Zr4SiTe5 (space group C2/m, monoclinic) by r2SCAN+rVV10 -> shear modulus μ 37.7 GPa, elastic modulus (E) 92.6 GPa, Poisson's ratio ν 0.23, calculated density 6.31 g/cm³, modulus of hydrostatic compression 56.7 GPa, elastic anisotropy index Aᵁ 0.33
Zr5Mn (space group Cmmm) by r2SCAN -> shear modulus μ 46.5 GPa, elastic modulus (E) 122 GPa, Poisson's ratio ν 0.31, calculated density 6.72 g/cm³, modulus of hydrostatic compression 106 GPa, elastic anisotropy index Aᵁ 0.30
CaRu2CP (space group Cmcm, orthorhombic) by r2SCAN -> shear modulus μ 73.2 GPa, elastic modulus (E) 193 GPa, Poisson's ratio ν 0.32, calculated density 6.46 g/cm³, modulus of hydrostatic compression 173 GPa, elastic anisotropy index Aᵁ 0.47
NiIr2 (space group Immm) by r2SCAN -> shear modulus μ 170 GPa, elastic modulus (E) 435 GPa, Poisson's ratio ν 0.28, calculated density 18.8 g/cm³, modulus of hydrostatic compression 330 GPa, elastic anisotropy index Aᵁ 0.32
Y8C3NS4 (space group R-3m, rhombohedral) by r2SCAN -> shear modulus μ 82.6 GPa, elastic modulus (E) 200 GPa, Poisson's ratio ν 0.21, calculated density 4.95 g/cm³, modulus of hydrostatic compression 115 GPa, elastic anisotropy index Aᵁ 0.13
alpha-MgH2 by r2SCAN -> shear modulus μ 37.9 GPa, elastic modulus (E) 91.7 GPa, Poisson's ratio ν 0.21, calculated density 1.45 g/cm³, modulus of hydrostatic compression 51.6 GPa, elastic anisotropy index Aᵁ 0.77 [observed: density 1.44 g/cm³, bulk modulus 45 GPa (TiO2 type)]
La2YRhO6 (space group P21/c, monoclinic) by r2SCAN -> shear modulus μ 62.2 GPa, elastic modulus (E) 166 GPa, Poisson's ratio ν 0.34, calculated density 6.82 g/cm³, modulus of hydrostatic compression 169 GPa, elastic anisotropy index Aᵁ 0.69
AgAuGa4 (space group P4/mmm) by r2SCAN -> shear modulus μ 13.5 GPa, elastic modulus (E) 38.1 GPa, Poisson's ratio ν 0.42, calculated density 8.47 g/cm³, modulus of hydrostatic compression 76.2 GPa, elastic anisotropy index Aᵁ 2.1
SrGaGe (space group P63/mmc) by r2SCAN -> shear modulus μ 39.7 GPa, elastic modulus (E) 94.4 GPa, Poisson's ratio ν 0.19, calculated density 5.11 g/cm³, modulus of hydrostatic compression 48.9 GPa, elastic anisotropy index Aᵁ 0.33
Sr3Zn3In2 (space group Cmcm, orthorhombic) by r2SCAN -> shear modulus μ 17.7 GPa, elastic modulus (E) 45.7 GPa, Poisson's ratio ν 0.29, calculated density 5.13 g/cm³, modulus of hydrostatic compression 36.2 GPa, elastic anisotropy index Aᵁ 0.37
olivine-type LiMnAsO4 by r2SCAN+U -> shear modulus μ 41.0 GPa, elastic modulus (E) 106 GPa, Poisson's ratio ν 0.29, calculated density 4.10 g/cm³, modulus of hydrostatic compression 82.9 GPa, elastic anisotropy index Aᵁ 0.22
LaYTeS (space group R3m) by r2SCAN+rVV10 -> shear modulus μ 42.6 GPa, elastic modulus (E) 108 GPa, Poisson's ratio ν 0.26, calculated density 5.95 g/cm³, modulus of hydrostatic compression 74.9 GPa, elastic anisotropy index Aᵁ 0.57
Sr2YWO6 (space group P21/c, monoclinic) by r2SCAN+U -> shear modulus μ 66.0 GPa, elastic modulus (E) 172 GPa, Poisson's ratio ν 0.30, calculated density 6.47 g/cm³, modulus of hydrostatic compression 143 GPa, elastic anisotropy index Aᵁ 0.27
YMgAu4Ga2 (space group R-3m) by r2SCAN -> shear modulus μ 24.0 GPa, elastic modulus (E) 66.4 GPa, Poisson's ratio ν 0.39, calculated density 11.6 g/cm³, modulus of hydrostatic compression 93.0 GPa, elastic anisotropy index Aᵁ 1.7
CaCr6Ge6 (space group Amm2, orthorhombic) by r2SCAN -> shear modulus μ 77.7 GPa, elastic modulus (E) 179 GPa, Poisson's ratio ν 0.15, calculated density 6.28 g/cm³, modulus of hydrostatic compression 82.2 GPa, elastic anisotropy index Aᵁ 0.20
La2YMg (space group I4/mmm, tetragonal) by r2SCAN -> shear modulus μ 21.6 GPa, elastic modulus (E) 52.5 GPa, Poisson's ratio ν 0.22, calculated density 4.81 g/cm³, modulus of hydrostatic compression 30.8 GPa, elastic anisotropy index Aᵁ 1.5
BaGa2Si2 (space group Cmcm) by r2SCAN -> shear modulus μ 38.7 GPa, elastic modulus (E) 95.2 GPa, Poisson's ratio ν 0.23, calculated density 4.82 g/cm³, modulus of hydrostatic compression 58.6 GPa, elastic anisotropy index Aᵁ 0.19
ScRh4CuGa2 (space group P4/mmm, tetragonal) by r2SCAN -> shear modulus μ 85.0 GPa, elastic modulus (E) 223 GPa, Poisson's ratio ν 0.31, calculated density 9.86 g/cm³, modulus of hydrostatic compression 197 GPa, elastic anisotropy index Aᵁ 0.17
MnBC5O5Cl2 (space group Fdd2, orthorhombic) by r2SCAN+U+rVV10 -> shear modulus μ 3.9 GPa, elastic modulus (E) 10.5 GPa, Poisson's ratio ν 0.34, calculated density 2.02 g/cm³, modulus of hydrostatic compression 10.8 GPa, elastic anisotropy index Aᵁ 9.9
Ti2SnN (space group P63/mmc, hexagonal) by r2SCAN -> shear modulus μ 80.8 GPa, elastic modulus (E) 203 GPa, Poisson's ratio ν 0.26, calculated density 6.55 g/cm³, modulus of hydrostatic compression 140 GPa, elastic anisotropy index Aᵁ 0.05
elpasolite K2NaCrF6 by r2SCAN+U -> shear modulus μ 31.0 GPa, elastic modulus (E) 77.6 GPa, Poisson's ratio ν 0.25, calculated density 3.17 g/cm³, modulus of hydrostatic compression 52.1 GPa, elastic anisotropy index Aᵁ 0.37
La5InAl5 (space group P-6m2, hexagonal) by r2SCAN -> shear modulus μ 31.4 GPa, elastic modulus (E) 79.4 GPa, Poisson's ratio ν 0.26, calculated density 5.36 g/cm³, modulus of hydrostatic compression 55.7 GPa, elastic anisotropy index Aᵁ 0.33
Ca3Pt3Zn (space group Cmcm) by r2SCAN -> shear modulus μ 32.0 GPa, elastic modulus (E) 84.4 GPa, Poisson's ratio ν 0.32, calculated density 8.44 g/cm³, modulus of hydrostatic compression 78.3 GPa, elastic anisotropy index Aᵁ 0.13
Ba3Fe2TiO9 (space group P63mc) by r2SCAN+U -> shear modulus μ 73.8 GPa, elastic modulus (E) 187 GPa, Poisson's ratio ν 0.27, calculated density 6.07 g/cm³, modulus of hydrostatic compression 133 GPa, elastic anisotropy index Aᵁ 0.19